According to DFT-PBEsol, orthorhombic Cs2SnBrCl3I2 (space group No. 42) (remark: without LO-TO splitting) has a highest optical phonon frequency at Γ of 273 cm^-1.